Computed values

Compound & Case & Theory & Remark & ²⁹Si a_iso [MHz] & ²⁹Si anisotropic hyperfine parameter b (with A∥ = a + 2b) [MHz] \\
\hline
4H-silicon carbide & vanadium dopant on a Si site paired with H in an interstitial position, 4H polytype, charge -1, spin 1/2, on the hexagonal site of Si, about Cs symmetry, nucleus: Si with 4 C at 1.87 to 1.92 Å and 1 H at 1.92 Å, 2.98 Å from the atom with the most spin, mean of 2 alike & DD-PBE0 on HSE06 geometries & a mean over unlike nuclei or directions; the isotropic part lacks core polarization & -27.3 & -1.47 \\